At the r2SCAN level, substitutional Au on the Ru site in Ti₂Ru (P4/mmm, no. 123) (1 in 8) shows a density of states N(E) averaged over approximately EF ± 0.4 eV of 0.834 states/eV per atom.

At the PET-OMAD-S (machine-learned potential) level, Sr₃Y₂Pt₄ (C2/m, no. 12) shows a formation enthalpy of -0.8 eV per atom.

According to r2SCAN, a neutral N vacancy (site 5 of 5) in GaAl₅N₅P (Cm, no. 8) (36-atom cell) has a calculated largest energy gap near the Fermi level of 0.370 eV and a calculated gap between the highest occupied and lowest unoccupied levels of 0.370 eV.

According to AM05, Hf substituting for Ti in L12 TiAl3 (Pm-3m) (1 in 8) has a density of states N(E) averaged over approximately EF ± 0.4 eV of 0.547 states/eV per atom.

According to rev-vdW-DF2, a nanosheet of 1T-TiSSe (1 layer) (remark: doubtful) has a WF of 5.6 eV.

According to r2SCAN, Cs₂NaVI₆ (P3̄m1, no. 164) has a highest spin moment of any atom of 2.128 μ_B.

At the PBEsol level, a neutral Si-on-Au antisite in BaAu₂SiSe₄ (I222, no. 23) (32-atom cell, from the pure elements) shows an E_f of 1.5 eV.

According to r2SCAN, Zr₃Ti₃GeSi₂ (P6̄2m, no. 189) has a lattice parameter along the a axis of 7.068 angstrom, a c lattice constant of 3.696 angstrom, a mass density of 5.670 g/cm^3, a mean nearest-neighbor separation of 2.683 angstrom and a closest atom–atom distance of 2.573 angstrom.